First-principles data

InGaZnO₄ (space group P2/m, no. 10), zinc interstitial, Ga and Zn ordered in rows, charge +2, on the In site with 6 O at 2.17 to 2.23 Å, atom: Zn with 4 O at 1.93 to 1.94 Å, 1 In at 2.47 Å, 2 Zn at 2.67 Å and 1 Ga at 2.71 Å, part of the defect; r2SCAN ΔSCF (remark: such values missed their lab check, which had only other elements; metastable, as the same atoms form a lower defect); core-level Zn 2p binding-energy shift (relative to the perfect crystal) 1.43 eV; initial-state part of the Zn 2p shift (relative to the perfect crystal) 2.11 eV; final-state (screening) part of the Zn 2p shift (relative to the perfect crystal) -0.68 eV
wurtzite Al₀.₆₇Sc₀.₃₃N(0001) thin film sandwiched between TiN(001) electrodes under short-circuit conditions, 8-cation-layer monodomain film, minority cations ordered in zigzag chains, sharp interfaces, NaCl-type TiN electrodes strained to the film lattice, layer index increasing in the direction of the polarization; r2SCAN+rVV10 (remark: not checked against measurements; the electrode is strained by up to 5.6%); out-of-plane polar cation-anion offset in cation plane 1 0.46 Å; out-of-plane polar cation-anion offset in cation plane 2 0.47 Å; out-of-plane polar cation-anion offset in cation plane 3 0.46 Å; out-of-plane polar cation-anion offset in cation plane 4 0.46 Å; out-of-plane polar cation-anion offset in cation plane 5 0.46 Å; out-of-plane polar cation-anion offset in cation plane 6 0.46 Å
Si(100)-(2×1), with one Cl on each dimer atom, etch step (*Si)2SiCl2 + Cl2(g) → (*Si)SiCl3 + *SiCl (Cl2 breaking the Si-Si back bond; once the site has reacted with 1 Cl2), 1.18 nm² cell; rev-vdW-DF2//r2SCAN+rVV10 (remark: r2SCAN+rVV10 missed its lab check on barriers; a lower path may exist; includes the strain of a crowded layer); activation barrier (from the adsorbed state) 0.57 eV; transition-state energy (relative to the separated reactants) 0.38 eV; reverse barrier 2.86 eV; overall barrier (largest rise from any state to a later one) 0.57 eV
alpha-Al2O3 (space group R-3c), P on O's site, charge +5, P relaxed off the site, like an interstitial beside a vacancy, no free-carrier scattering, 1e20 defects/cm³, averaged over directions; HSE06 (partly with r2SCAN force constants) + T-matrix and Boltzmann transport (remark: the same calculation in r2SCAN missed its lab check on dopants that give free carriers; the defect's scattering is probably a little low); reduction of the lattice thermal conductivity at 300 K 39 %; added thermal resistivity at 300 K 17 m K/kW
pristine Mo(110), reaction MoO2Cl2 → MoO2Cl* + Cl* at a full inhibitor layer of (dimethylamino)trimethylsilane (bound by SiMe3(NMe2) → SiC5H14N* + ½ H2; 2.0 per nm²), 1.54 nm² surface unit cell, gas-phase pressure of 10 Pa; transition-state theory on rev-vdW-DF2//r2SCAN+rVV10 (remark: not checked against measurements; an upper limit; the inhibitors move aside, over an unknown barrier; with estimated vibrations); log10 of the reaction probability per collision (400 °C) 0.0
Si₃N₄ (space group P6₃/m, no. 176), β-Si₃N₄ structure, uniaxial tensile stress along [101̄0]; PBEsol (remark: the same calculation in r2SCAN missed its lab check); ideal tensile strength (first peak of the true stress) 59.9 GPa
m-HfO₂ (space group P21/c) with substitutional Y at 3.12% and Sc at 3.12% of cation sites plus charge-compensating vacancies at 1.56% of O sites, zero stress, one Hf₃₀YScO₆₃ special quasirandom structure (SQS); r2SCAN+rVV10; effective coordination number of Y 6.7; mean bond length of Y 2.246 Å; effective coordination number of Hf 6.7; mean bond length of Hf 2.124 Å; effective coordination number of Sc 5.9; mean bond length of Sc 2.109 Å
binding of the C₂H₄NO₂⁻ anion to [Zn(H₂O)₆]²⁺ yielding [Zn(C₂H₄NO₂)(H₂O)₄]⁺ + 2 H₂O in water, ligand, in any protonation state: glycinate; ωB97M-V/SMD//B3LYP-D4 with 12 explicit outer waters plus a DLPNO-CCSD(T) correction found without them (remark: the same calculation in ωB97M-V/SMD missed its lab check; the method's mean absolute error on like measurements is 2.3 log units); log10 of the binding constant at 25 °C 8.6